Simulation summary

Ca2CoAl3O8 (space group P21)
functional: PBE+U
volume: 13.4 Å³/atom

L10 PdNi
functional: PET-OMat-S (machine-learned potential)
shear modulus (Hill average): 65.79 GPa
Young's modulus (Hill average): 175.4 GPa
elastic constant C11: 267.5 GPa
elastic constant C12: 106.9 GPa
elastic constant C13: 154.6 GPa
elastic constant C33: 211.5 GPa